Calculated properties

compound & symmetry & case & method & frequency at which the normalised accumulated lattice thermal conductivity reaches 50% [cm-1] & frequency at which the normalised accumulated lattice thermal conductivity reaches 90% [cm-1] \\
\hline
Sr2BiGaS5 & Cmc21 & at 600 K & r2SCAN+rVV10 & 37 & 127 \\
ZrCuSiAs-type LaMnAsO & P4/nmm & at a temperature of 300 K & r²SCAN & 63 & 192 \\
Ba2 Hf1 Mn1 O6 & Fm$\bar{3}$m & at a temperature of 300 K & r2SCAN+U & 66 & 241 \\
Ba3 O5 Sc2 Se1 & P4/mmm & at a temperature of 600 K & r²SCAN & 79 & 346 \\